Simulation summary

When CH$_2$CNCH$_2$ on η2-CuAl(001) with mixed Al/Cu termination (cell axes ordered b < c < a) is calculated with rev-vdW-DF2, the d$_{min}$(C–Al), adsorbate C to surface Al is 2.07 angstrom, the d$_{min}$(C–Cu), adsorbate C to surface Cu is 2.01 angstrom, the d$_{min}$(N–Al), adsorbate N to surface Al is 1.92 angstrom, the d_C–H of the adsorbed species is 1.10 angstrom, the internal C-C bond length of the adsorbate is 1.45 angstrom and the longest C-N bond length in the adsorbate is 1.46 angstrom.
When Al(CH3)3Cl adsorbed on Al-terminated Al3Ta(110) precovered with 8.6 C per nm² (1.4 nm² cell) is calculated with rev-vdW-DF2 (remark: the surface itself rearranges; the layer rearranges into a lower form than its reference; the layer has a lower arrangement that the search missed; may include a further rebuilding of the surface), the d$_{min}$(C–Al), adsorbate C to surface Al is 2.07 angstrom, the d$_{min}$(Cl–Al), adsorbate Cl to surface Al is 2.36 angstrom, the longest Al-C bond length in the adsorbate is 2.24 angstrom and the d_Al–Cl of the adsorbed species is 2.35 angstrom.